DFT results

compound; space group; method; volume [Å³/atom]
Nb2CSb MAX phase; P63/mmc; AM05; 15
NaGaIn2F6; R-3m; DFT-PBEsol; 15